Calculated properties

Crystal	System	Theory	Mean length of the Si–O bonds to the ligand's carboxyl donors [Å]	Si–O(H) bond length (avg.) [Å]	Total number of HBs donated to the outer solvating waters	Number of HOH···solute hydrogen bonds from the outer waters
aqueous [Si(C3H2O4)2(OH)2]²⁻	octahedral, singlet, ligand bound by 4 carboxyl O; ligand, in any protonation state: malonate	B3LYP-D4/C-PCM with 12 explicit outer waters	1.817	1.720	1	9